Compound, Case, Theory, Remark, Result
an adlayer of C6H6 on Mo(111), 1.55 nm² cell, optB88-vdW//rev-vdW-DF2, not checked against measurements, mean adsorption energy per adsorbate (negative if bound) (0.6 per nm²) -1.77 eV; mean adsorption energy per adsorbate (negative if bound) (1.3 per nm²) -1.81 eV; mean adsorption energy per adsorbate (negative if bound) (1.9 per nm²) -1.86 eV; mean adsorption energy per adsorbate (negative if bound) (2.6 per nm²) -1.53 eV
amorphous-phase Ga2O3, "O atom (bonded to 3 Ga; 3.28 Å from the defect) at an O vacancy holding two H (charge +2; as one H on metal and a hydroxyl; the missing O was bonded to 3 Ga; nearest metals Ga at 1.8 Å, Ga at 1.9 Å, Ga at 2.2 Å, Ga at 2.8 Å and Ga at 2.9 Å)", LAK on r2SCAN geometries, such values missed their lab check; a learned potential made the glass, quadrupole coupling C_Q of ¹⁷O 5.79 MHz